{"formula": "H elimination from adsorbed cyclo[CH(SiH3)CHCHCHCH] to adsorbed cyclo[CH(SiH2)CHCHCHCH] plus adsorbed H on the Si-terminated Mo3Si(110) surface", "xc": "r2SCAN+rVV10//rev-vdW-DF2", "remark": "not checked against measurements", "reaction energy at infinite separation of the adsorbed species [eV]": 0.20}